Compound & Symmetry & Theory & Remark & Result \\
\hline
copper indium antimonide (Cu$_{5}$InSb) & P4/mmm, tetragonal & PET-OMat-S (machine-learned potential) & - & bulk modulus 95 GPa \\
Cd$_{3}$Zn$_{4}$S$_{6}$Se & R3m, rhombohedral & GGA-PBEsol & - & bulk modulus 67 GPa \\
YScCu$_{6}$ intermetallic & P4/mmm, tetragonal & GGA-PBEsol & - & near-Fermi-level density of states (DOS, window half-width ≈ 0.2 eV) 0.581 states/eV per atom \\
ZrIr$_{2}$Ga intermetallic & I4/mmm, tetragonal & PET-OMat-S (machine-learned potential) & - & bulk modulus 205 GPa \\
ordered In$_{0.5}$Ga$_{0.5}$BSb$_{2}$ & Amm2, orthorhombic & GGA-PBEsol & - & calculated density 5.970 g/cm^3; average nearest-neighbour interatomic distance 2.426 angstrom; a 4.012 angstrom; lattice parameter b 8.033 angstrom; length of lattice vector c 11.97 angstrom; average distance from the Sb site to its first coordination shell 2.412 angstrom \\
titanium niobium nitride (Ti$_{2}$Nb$_{3}$N$_{5}$) & P$\bar{6}$m2, hexagonal & HSE & - & total magnetic moment per atom 0.20 Bohr magnetons per atom \\
CaInO6I & P312 & r²SCAN & without LO-TO splitting & highest phonon wavenumber at q = 0 (without LO–TO splitting) 699 1/cm \\
Li$_{3}$PSe$_{4}$ & I$\bar{4}$2m, tetragonal & HSE & - & electron effective mass 0.98 m0 \\